First-principles data

| compound | symmetry | functional | absorptive part ε2 of the interband dielectric function averaged from 800 to 2500 nm |
|---|---|---|---|
| GaIr₂ | C2/m, #12 | r2SCAN | 41 |
| AlMn₂ | Cmcm, #63 | r2SCAN | 28 |
| Pd₆Sr₂P₃ | P-62m, #189 | r2SCAN | 29 |
| FeTi₄ | I4/mmm, #139 | r2SCAN | 42 |
| Sc4Ru2PdSn | R-3m | r2SCAN | 39 |
| Cu₃ZrGe₂ | C2/m, #12 | r2SCAN | 34 |
| MoUC₂ | Pnma, #62 | r2SCAN | 38 |
| Zr2PtBe2 | P4/mbm | r2SCAN | 31 |
| PdIrRh | Pmmn, #59 | r2SCAN | 100 |
| AuNiSe₂ | R-3m, #166 | r2SCAN | 14 |
| GaY₄I₅ | C2/m, #12 | r2SCAN+rVV10 | 2.8 |
| ScPtAg2 | I4/mmm | r2SCAN | 11 |